Simulation summary

## Zn-Ge co-doped wurtzite GaN with 25% Zn and 25% Ge on the cation sites, stress-free, one quasi-random Ga24Zn12Ge12N48 cell
HSE06 hybrid DFT results
remark: not checked against measurements
ε⊥^S (static, E ⊥ c): 10.01
ε33^S (static): 10.83